DFT results

La₂YLuO₆ in Pm, no. 6, at the lattice parameters of La₂YScO₆ by DFT (PBE) => mean distance to the nearest neighbour 2.188 Å, mean distance from the Lu site to its 5 nearest neighbours 2.157 Å
CuBiOTe in P4/nmm by DFT-LDA => density of states within about 0.2 eV of the Fermi level 0.103 states/eV per atom
PtVGeSi in Pm, no. 6, ε_biax = +3% in the (001) plane by rev-vdW-DF2 => density of states within about 0.2 eV of the Fermi level 0.700 states/eV per atom, energy relative to the unstrained cell 16.92 meV/atom, mean in-plane stress, positive in tension 5.230 GPa
ZrTiCo2P2 in P-4m2 by PET-OMat-S+D3(BJ) (machine-learned potential) => lowest optical phonon at the zone centre (negative if imaginary) 167.2 cm⁻¹
Sc₃C₂Cl in P3̄m1, no. 164 by PET-OMAD-S (machine-learned potential) => volume 14.5 Å³ per atom
HfTi₂Nb₂N₅ in R3m, no. 160 by DFT (PBEsol) (remark: doubtful) => density of states within about 0.2 eV of the Fermi level 0.384 states/eV per atom
Al2AsSb in R3m by PET-OMat-S+D3(BJ) (machine-learned potential) => bulk modulus 61 GPa
Ag2FBr in P4/nmm by DFT (PBE) => lowest optical phonon at the zone centre (negative if imaginary) -48.30 cm⁻¹